Computed values

According to B3LYP-D4/C-PCM with no outer waters, the aqueous species Ru(C2H3N3)2(H2O)4²⁺ (octahedral, singlet, ligand bound by 2 ring N, protonated at ring N ×2; ligand, in any protonation state: 1,2,4-triazole) has a shortest bond length from Ru to the ligand's ring N of 2.018 Å, a longest bond length from Ru to the ligand's ring N of 2.036 Å, a shortest Ru–OH2 bond length of 2.138 Å and a maximum Ru–O(water) bond length of 2.181 Å.